Simulation summary

crystal  system  method  remark  segregation energy from a substitutional site in bulk Rh (negative if bound) (most stable site) [eV]
W segregated at the Σ3 (111)[1-10] symmetric tilt grain boundary in fcc Rh  solute coverage of one atom per 0.75 nm²  RPBE  the same calculation in r2SCAN missed its lab check  -0.05